Calculated properties

crystal & space group & measured & functional & result \\
\hline
tetragonal K4O12Pu3Y & I4/mmm & - & r²SCAN shifted to the HSE06 gap & long-wavelength limit of the optical refractive index n_∞ 2.16; ε_∞ 4.66; refractive index n (λ = 589 nm) 2.35; birefringence in the long-wavelength limit 0.021; birefringence (λ = 589 nm) 0.036; lowest photon energy with direct absorption coefficient α_dir ≥ 1 μm⁻¹ 2.52 eV \\
tetragonal BaGa2Se4 & I422 & - & r²SCAN+rVV10 shifted to the HSE06 gap & long-wavelength limit of the optical refractive index n_∞ 2.37; ε_∞ 5.60; refractive index n (λ = 589 nm) 2.49; birefringence in the long-wavelength limit 0.161; birefringence (λ = 589 nm) 0.191; constringence 14 \\
monoclinic AgBeBr4K & P2_1/m & - & r²SCAN+rVV10 shifted to the HSE06 gap & long-wavelength limit of the optical refractive index n_∞ 1.84; ε_∞ 3.39; refractive index n (λ = 589 nm) 1.88; birefringence in the long-wavelength limit 0.038; birefringence (λ = 589 nm) 0.040; constringence 35 \\
La4Ga2O9 & P21/c & - & r²SCAN shifted to the HSE06 gap & long-wavelength limit of the optical refractive index n_∞ 1.88; ε_∞ 3.55; refractive index n (λ = 589 nm) 1.92; birefringence in the long-wavelength limit 0.014; birefringence (λ = 589 nm) 0.015; constringence 41 \\
MgV2O2F6 & P1 & - & r²SCAN+U shifted to the HSE06 gap & long-wavelength limit of the optical refractive index n_∞ 1.70; ε_∞ 2.90; refractive index n (λ = 589 nm) 1.76; birefringence in the long-wavelength limit 0.318; birefringence (λ = 589 nm) 0.390; constringence 14 \\
trigonal Ga2Mg2S3Se2 & P-3m1 & - & r²SCAN+rVV10 shifted to the HSE06 gap & long-wavelength limit of the optical refractive index n_∞ 2.39; ε_∞ 5.69; refractive index n (λ = 589 nm) 2.51; birefringence in the long-wavelength limit 0.042; birefringence (λ = 589 nm) 0.044; lowest photon energy with direct absorption coefficient α_dir ≥ 1 μm⁻¹ 2.95 eV \\
rhombohedral BaTe2Tl2 & R-3m & - & r²SCAN+rVV10 shifted to the HSE06 gap & long-wavelength limit of the optical refractive index n_∞ 2.98; ε_∞ 8.91; refractive index n (λ = 589 nm) 3.53; birefringence in the long-wavelength limit 0.180; birefringence (λ = 589 nm) 0.319; lowest photon energy with direct absorption coefficient α_dir ≥ 1 μm⁻¹ 2.44 eV \\
monoclinic Ac2InK3S6 & C2/m & - & r²SCAN+rVV10 shifted to the HSE06 gap & long-wavelength limit of the optical refractive index n_∞ 2.16; ε_∞ 4.67; refractive index n (λ = 589 nm) 2.28; birefringence in the long-wavelength limit 0.105; birefringence (λ = 589 nm) 0.147; constringence 11 \\
Ca2BiTaO6 & R-3 & - & r²SCAN shifted to the HSE06 gap with spin–orbit coupling & long-wavelength limit of the optical refractive index n_∞ 2.22; ε_∞ 4.92; refractive index n (λ = 589 nm) 2.33; birefringence in the long-wavelength limit 0.044; birefringence (λ = 589 nm) 0.034; constringence 13 \\
triclinic Nb2O5 & P-1 & Nb2O5 (B, C2/c): refractive index 2.64 (at 632.8 nm) & r²SCAN shifted to the HSE06 gap & long-wavelength limit of the optical refractive index n_∞ 2.20; ε_∞ 4.84; refractive index n (λ = 589 nm) 2.28; birefringence in the long-wavelength limit 0.059; birefringence (λ = 589 nm) 0.062; constringence 20 \\
triclinic Cs3CuHf2Te10 & P-1 & - & r²SCAN+rVV10 shifted to the HSE06 gap & long-wavelength limit of the optical refractive index n_∞ 2.93; ε_∞ 8.61; refractive index n (λ = 589 nm) 3.71; birefringence in the long-wavelength limit 0.799; birefringence (λ = 589 nm) 1.469; lowest photon energy with direct absorption coefficient α_dir ≥ 1 μm⁻¹ 1.82 eV \\
tetragonal Bi4Br2O9Te2 & P4mm & - & r²SCAN+rVV10 shifted to the HSE06 gap & long-wavelength limit of the optical refractive index n_∞ 2.39; ε_∞ 5.72; refractive index n (λ = 589 nm) 2.49; birefringence in the long-wavelength limit 0.175; birefringence (λ = 589 nm) 0.203; constringence 19 \\
6H-CsF3Ni & P6_3/mmc & - & r²SCAN+U shifted to the HSE06 gap & long-wavelength limit of the optical refractive index n_∞ 1.60; ε_∞ 2.56; refractive index n (λ = 589 nm) 1.61; birefringence in the long-wavelength limit 0.005; birefringence (λ = 589 nm) 0.005; constringence 69 \\
trigonal Na2O6PdTe & P-31c & - & r²SCAN shifted to the HSE06 gap & long-wavelength limit of the optical refractive index n_∞ 2.09; ε_∞ 4.36; refractive index n (λ = 589 nm) 2.18; birefringence in the long-wavelength limit 0.220; birefringence (λ = 589 nm) 0.268; constringence 14 \\
monoclinic Fe2O7P2 & C2/m & - & r²SCAN+U shifted to the HSE06 gap & long-wavelength limit of the optical refractive index n_∞ 1.50; ε_∞ 2.24; refractive index n (λ = 589 nm) 1.51; birefringence in the long-wavelength limit 0.031; birefringence (λ = 589 nm) 0.035; constringence 47 \\
tetragonal Br6CrMnTl2 & I4/m & - & r²SCAN+U+rVV10 shifted to the HSE06 gap & long-wavelength limit of the optical refractive index n_∞ 2.05; ε_∞ 4.21; refractive index n (λ = 589 nm) 2.12; birefringence in the long-wavelength limit 0.022; birefringence (λ = 589 nm) 0.033; constringence 22 \\